Computed values

Compound & System & Method & Remark & Result \\
\hline
amorphous SiO$_{2}$ with a methylated surface, used as a model of SiOCH, having 2.8 Si-CH$_{3}$ and 1.4 OH per square nanometer & reaction O-H* + Si3H8 → O-SiH2(SiH3)* + SiH4, lateral cell area: 1.45 nm² & rev-vdW-DF2//r2SCAN+rVV10 & r2SCAN+rVV10 missed its lab check on barriers; one patch of a glass that a learned potential made; the slab may have a lower form & activation barrier (from the adsorbed state) 1.75 eV; transition-state energy (relative to the separated reactants) 1.26 eV \\
otherwise Cl-covered Si(001)-2×1 & reaction GeH3Cl(g) → GeH3* + Cl* (dissociative adsorption) at the two atoms of one dimer (bare Si and bare Si), 2.36 nm² cell & HSE06-D3(BJ)//r2SCAN+rVV10 & r2SCAN+rVV10 missed its lab check on barriers & activation barrier (from the adsorbed state) 0.14 eV; transition-state energy (relative to the separated reactants) -0.89 eV; reverse barrier 2.05 eV \\
H-passivated Si(001)-(2×1) & reaction GeH2(g) + H* → GeH3* (insertion in a surface bond) at a surface Ge atom next to Ge, 2.36 nm² slab cell & ωB97M-V//r2SCAN+rVV10 & not checked against measurements & activation barrier (from the adsorbed state) 0.31 eV; transition-state energy (relative to the separated reactants) -0.57 eV; reverse barrier (from an intermediate) 1.58 eV; overall barrier (largest rise from any state to a later one) 0.31 eV \\
amorphous Si3N4 with 4.3 NH2 and 4.3 NH per nm² & reaction C5HF6O2* + H* → Hhfac at a full inhibitor layer of hexafluoroacetylacetone (enol) (bound by Hhfac + NH2* → C5HO2F6* + NH3; 1.7 per nm²), 1.16 nm² cell & r2SCAN+rVV10 & this method missed its lab check on layers' densities and losses; its edge-sharing tetrahedra may be unusually reactive; one patch of a glass that a learned potential made; the slab has a lower form & activation barrier 3.82 eV; reaction energy (to the adsorbed products) 3.36 eV; reaction energy (to the separated products) 4.19 eV; desorption energy of the gaseous product 0.83 eV \\
hydrogen-terminated germanium (110) with one Ge-H bond per top-layer atom & etch step (*Ge)(*GeH)2GeF + H2O(g) → (*Ge)(*GeH)GeF(OH) + *GeH2 (H2O breaking the Ge-Ge chain bond), periodic slab with a lateral area of 1.36 nm² & rev-vdW-DF2//r2SCAN+rVV10 & r2SCAN+rVV10 missed its lab check on barriers & activation barrier (from the adsorbed state) 1.88 eV; transition-state energy (relative to the separated reactants) 1.60 eV; reverse barrier 0.80 eV \\